First-principles data

Task: estimate the Boltzmann equation in r2SCAN+rVV10, with Zn's mass set to 9 result for ZnAlAsSe (space group R3m) (temperature: 300, grain: 20, mass of: Zn, mass: 9.0).
Answer: orientationally averaged lattice thermal conductivity κ_lat with boundary scattering in 20 nm grains and the mass of one element changed (r²SCAN-BTE, T = 300 K) 6.93 W m⁻¹ K⁻¹

Task: estimate the Boltzmann equation in r2SCAN, with Al's mass set to 69.7 result for GaAlP2 (space group I-42d) (temperature: 300, grain: 20, mass of: Al, mass: 69.7).
Answer: orientationally averaged lattice thermal conductivity κ_lat with boundary scattering in 20 nm grains and the mass of one element changed (r²SCAN-BTE, T = 300 K) 7.40 W m⁻¹ K⁻¹

Q: What does Boltzmann equation in r2SCAN, with Al's mass set to 69.7 give for ZnAl₂GeN₄ (space group Pmn2₁) (temperature: 300, grain: 20, mass of: Al, mass: 69.7)?
A: The orientationally averaged lattice thermal conductivity κ_lat with boundary scattering in 20 nm grains and the mass of one element changed (r²SCAN-BTE, T = 300 K) is 10.17 W m⁻¹ K⁻¹.